Calculated properties

HSE12+SOC gives SrLaAgSe3 (Cmcm) a calculated bandgap energy of 2.5 eV.